First-principles data

Sn2(SO4)F2 (C2/c, no. 15) by DFT-HSE06 -> theoretical smallest valence-to-conduction band separation at the same k-point 4.85 eV
scandium oxyiodide (P4/nmm, no. 129) by optB86b-vdW -> density ρ 5.00 g/cm^3, formation energy ΔE_cp relative to the most competing phases 32 meV/atom
BaPbBr2F2 (P4mm) by DFT-r2SCAN -> average volume per atom 23.9 Å³ per atom
calcite CaCO3 (R-3c) by DFT-HSE06 -> theoretical bandgap energy 7.13 eV